| compound | method | ideal work of separation (W_sep) [J/m2] | shortest interatomic distance across the interface [angstrom] | interface dipole barrier [eV] |
|---|---|---|---|---|
| trigonal CaIr2P2(10-10)/tetragonal SnO2(110) interface | r²SCAN+rVV10 | 1.77 | 2.21 | -2.43 |